DFT results

K2SrZn2S4 [C2/m]
functional: SevenNet-0+D3(BJ) (machine-learned potential)
Voigt–Reuss–Hill shear modulus: 13.82 GPa
Young's modulus (Voigt–Reuss–Hill average): 35.79 GPa
Poisson's ratio (Voigt–Reuss–Hill average): 0.295
longitudinal wave velocity of the polycrystalline aggregate: 3.859 km s⁻¹
shear sound speed (polycrystalline): 2.081 km s⁻¹
Debye temperature from elastic constants: 237.9 K

ordered ZnAl0.5Ga1.5Se2S2 [P222]
functional: SevenNet-l3i5 (machine-learned potential)
Voigt–Reuss–Hill shear modulus: 24.53 GPa
Young's modulus (Voigt–Reuss–Hill average): 62.44 GPa
highest zone-center phonon frequency of the computed cell: 410.2 1/cm
ΔE_mix vs. P-42m ZnGa2Se2S2 and P-42m ZnAl2Se2S2: -9.397 meV per atom
Poisson's ratio (Voigt–Reuss–Hill average): 0.273
longitudinal wave velocity of the polycrystalline aggregate: 4.335 km s⁻¹

ordered In0.4Ga0.6As0.2Sb0.8 [Imm2]
functional: PET-OMAD-S (machine-learned potential)
Voigt–Reuss–Hill shear modulus: 23.60 GPa
Young's modulus (Voigt–Reuss–Hill average): 60.61 GPa
Poisson's ratio (Voigt–Reuss–Hill average): 0.284
calculated Vickers hardness (empirical relation): 3.564 GPa
longitudinal wave velocity of the polycrystalline aggregate: 3.736 km s⁻¹
shear sound speed (polycrystalline): 2.051 km s⁻¹

MoWCo3Pt4 [Cm]
functional: r²SCAN
remark: doubtful
Voigt–Reuss–Hill shear modulus: 116.0 GPa
Young's modulus (Voigt–Reuss–Hill average): 302.0 GPa
highest zone-center phonon frequency of the computed cell: 237.9 1/cm
Poisson's ratio (Voigt–Reuss–Hill average): 0.302
longitudinal wave velocity of the polycrystalline aggregate: 4.982 km s⁻¹
shear sound speed (polycrystalline): 2.654 km s⁻¹

V9Te2Se6 [P1]
functional: MACE-MPA-0 (machine-learned potential)
Voigt–Reuss–Hill shear modulus: 32.66 GPa
Young's modulus (Voigt–Reuss–Hill average): 82.46 GPa
highest zone-center phonon frequency of the computed cell: 233.0 1/cm
ΔE_mix vs. P1 V9Se8 and P1 V9Te8: 13.82 meV per atom
Poisson's ratio (Voigt–Reuss–Hill average): 0.263
longitudinal wave velocity of the polycrystalline aggregate: 4.006 km s⁻¹

HfTi2O [Cmmm]
functional: SevenNet-l3i5 (machine-learned potential)
Voigt–Reuss–Hill shear modulus: 68.93 GPa
Young's modulus (Voigt–Reuss–Hill average): 179.0 GPa
Poisson's ratio (Voigt–Reuss–Hill average): 0.298
longitudinal wave velocity of the polycrystalline aggregate: 5.415 km s⁻¹
shear sound speed (polycrystalline): 2.903 km s⁻¹
Debye temperature from elastic constants: 393.7 K

Mg2ScPd2 [P-3m1]
functional: PET-OMAD-S (machine-learned potential)
Voigt–Reuss–Hill shear modulus: 29.73 GPa
Young's modulus (Voigt–Reuss–Hill average): 79.36 GPa
elastic tensor component C11: 122.5 GPa
elastic tensor component C12: 65.78 GPa
elastic tensor component C13: 56.29 GPa
elastic tensor component C33: 118.8 GPa

HgAsP [R3m]
functional: r²SCAN
Voigt–Reuss–Hill shear modulus: 13.28 GPa
Young's modulus (Voigt–Reuss–Hill average): 33.76 GPa
elastic tensor component C11: 96.02 GPa
elastic tensor component C12: 19.96 GPa
elastic tensor component C13: 6.99 GPa

ordered Zr0.2Ti0.8 [I4/m]
functional: PET-MAD-S 1.6 (machine-learned potential)
Voigt–Reuss–Hill shear modulus: 16.03 GPa
Young's modulus (Voigt–Reuss–Hill average): 45.00 GPa
elastic tensor component C11: 110.0 GPa
elastic tensor component C12: 74.32 GPa
elastic tensor component C13: 78.17 GPa
elastic tensor component C33: 74.11 GPa

CsLaTe2 [R3m]
functional: SevenNet-0 (machine-learned potential)
Voigt–Reuss–Hill shear modulus: 7.18 GPa
Young's modulus (Voigt–Reuss–Hill average): 19.10 GPa
elastic tensor component C11: 33.04 GPa
elastic tensor component C12: 16.79 GPa
elastic tensor component C13: 11.57 GPa
elastic tensor component C33: 25.66 GPa

InAl3AsP3 [Pmm2]
functional: PET-OMat-S (machine-learned potential)
Voigt–Reuss–Hill shear modulus: 40.41 GPa
Young's modulus (Voigt–Reuss–Hill average): 102.2 GPa
ΔE_mix vs. Pmm2 InAl3As4 and Pmm2 InAl3P4: 4.069 meV per atom
Poisson's ratio (Voigt–Reuss–Hill average): 0.265
calculated Vickers hardness (empirical relation): 6.102 GPa
longitudinal wave velocity of the polycrystalline aggregate: 6.172 km s⁻¹

Y2TaNb3Ge4 [C222]
functional: PET-OMAD-S (machine-learned potential)
Voigt–Reuss–Hill shear modulus: 35.15 GPa
Young's modulus (Voigt–Reuss–Hill average): 96.43 GPa
highest zone-center phonon frequency of the computed cell: 297.2 1/cm
ΔE_mix vs. I4/mmm YTa2Ge2 and I4/mmm YNb2Ge2: -0.922 meV per atom
Poisson's ratio (Voigt–Reuss–Hill average): 0.372
longitudinal wave velocity of the polycrystalline aggregate: 4.615 km s⁻¹

MgCu2SiS4 [I-42m]
functional: PET-OMAD-S (machine-learned potential)
Voigt–Reuss–Hill shear modulus: 29.07 GPa
Young's modulus (Voigt–Reuss–Hill average): 77.87 GPa
elastic tensor component C11: 108.4 GPa
elastic tensor component C12: 71.70 GPa
elastic tensor component C13: 68.62 GPa
elastic tensor component C33: 95.34 GPa

TiTaNb2N4 [P4mm]
functional: PET-OMat-S (machine-learned potential)
Voigt–Reuss–Hill shear modulus: 121.0 GPa
Young's modulus (Voigt–Reuss–Hill average): 319.0 GPa
elastic tensor component C11: 479.4 GPa
elastic tensor component C12: 284.5 GPa
elastic tensor component C13: 159.9 GPa
elastic tensor component C33: 478.2 GPa

ordered SrPd2In0.75Ga0.25 [Fmm2]
functional: PET-OMat-S (machine-learned potential)
Voigt–Reuss–Hill shear modulus: 19.64 GPa
Young's modulus (Voigt–Reuss–Hill average): 51.37 GPa
highest zone-center phonon frequency of the computed cell: 201.7 1/cm
ΔE_mix vs. Pmmn SrPd2In and Pmmn SrPd2Ga: 2.615 meV per atom
Poisson's ratio (Voigt–Reuss–Hill average): 0.308
longitudinal wave velocity of the polycrystalline aggregate: 3.187 km s⁻¹

Ba4Zn2BiSb3 [Cm]
functional: PET-OMat-S (machine-learned potential)
Voigt–Reuss–Hill shear modulus: 14.31 GPa
Young's modulus (Voigt–Reuss–Hill average): 36.74 GPa
highest zone-center phonon frequency of the computed cell: 136.3 1/cm
ΔE_mix vs. Cmc21 Ba2ZnBi2 and Cmc21 Ba2ZnSb2: -0.475 meV per atom
Poisson's ratio (Voigt–Reuss–Hill average): 0.284
longitudinal wave velocity of the polycrystalline aggregate: 2.939 km s⁻¹

YSc3In2N6 [C2]
functional: PBEsol
Voigt–Reuss–Hill shear modulus: 113.0 GPa
Young's modulus (Voigt–Reuss–Hill average): 283.1 GPa
Poisson's ratio (Voigt–Reuss–Hill average): 0.253

CdHg2ZnS4 [P3m1]
functional: Stillinger-Weber (force field)
Voigt–Reuss–Hill shear modulus: 30.41 GPa
Young's modulus (Voigt–Reuss–Hill average): 80.41 GPa
elastic tensor component C11: 120.3 GPa
elastic tensor component C12: 54.46 GPa
elastic tensor component C13: 51.03 GPa
elastic tensor component C33: 123.8 GPa

RbK2V3Cl18 [Imm2]
functional: SevenNet-0 (machine-learned potential)
Voigt–Reuss–Hill shear modulus: 2.28 GPa
Young's modulus (Voigt–Reuss–Hill average): 6.29 GPa
highest zone-center phonon frequency of the computed cell: 330.7 1/cm
ΔE_mix vs. F-43m KVCl6 and F-43m RbVCl6: -0.048 meV per atom
Poisson's ratio (Voigt–Reuss–Hill average): 0.379
longitudinal wave velocity of the polycrystalline aggregate: 2.354 km s⁻¹

VCuAu [Ama2]
functional: PET-OMat-S (machine-learned potential)
Voigt–Reuss–Hill shear modulus: 45.84 GPa
Young's modulus (Voigt–Reuss–Hill average): 121.9 GPa
highest zone-center phonon frequency of the computed cell: 236.2 1/cm
Poisson's ratio (Voigt–Reuss–Hill average): 0.329
longitudinal wave velocity of the polycrystalline aggregate: 3.893 km s⁻¹
shear sound speed (polycrystalline): 1.964 km s⁻¹

V2Ni8AlGa [P-1]
functional: PET-OMat-S (machine-learned potential)
Voigt–Reuss–Hill shear modulus: 68.52 GPa
Young's modulus (Voigt–Reuss–Hill average): 182.7 GPa
highest zone-center phonon frequency of the computed cell: 376.1 1/cm
ΔE_mix vs. C2/m VNi4Al and C2/m VNi4Ga: -1.232 meV per atom
Poisson's ratio (Voigt–Reuss–Hill average): 0.334
longitudinal wave velocity of the polycrystalline aggregate: 5.853 km s⁻¹

Ni3CuSn3 [Cm]
functional: MACE-MPA-0 (machine-learned potential)
Voigt–Reuss–Hill shear modulus: 33.54 GPa
Young's modulus (Voigt–Reuss–Hill average): 90.04 GPa
Poisson's ratio (Voigt–Reuss–Hill average): 0.342
longitudinal wave velocity of the polycrystalline aggregate: 4.082 km s⁻¹
shear sound speed (polycrystalline): 2.000 km s⁻¹
Debye temperature from elastic constants: 260.8 K

LaAsP [P21/c]
functional: PBEsol
Voigt–Reuss–Hill shear modulus: 41.84 GPa
Young's modulus (Voigt–Reuss–Hill average): 104.5 GPa
Poisson's ratio (Voigt–Reuss–Hill average): 0.249

Mn5ZnGa2 [I4/mmm]
functional: MACE-MPA-0 (machine-learned potential)
Voigt–Reuss–Hill shear modulus: 56.97 GPa
Young's modulus (Voigt–Reuss–Hill average): 146.9 GPa
elastic tensor component C11: 170.2 GPa
elastic tensor component C12: 74.84 GPa
elastic tensor component C13: 105.2 GPa
elastic tensor component C33: 135.0 GPa